First-principles data

## V3Mo [Cmcm], (001) surface, 8.6 Å film
r2SCAN+D3(BJ) results
work function Φ: 4.81 eV

## Y$_2$Cu$_6$Al (10$\bar{1}$0) surface [P$\bar{3}$m1], 13.9 Å film
SOGGA results
remark: doubtful
electronic density of states near the Fermi level (within about 0.2 eV): 0.606 states/eV per atom

## Rb$_2$PdH$_6$ [Fm$\bar{3}$m], H$_{i}^{0}$, 36-atom cell, from the pure elements
MS-B86bl results
remark: doubtful: it includes the strain energy of another functional's geometry
defect formation energy: 1.08 eV

## Bi2Se2Te, sheet
r²SCAN results
a: 4.238 Å
geometric thickness (center to center of the outermost atoms): 7.104 Å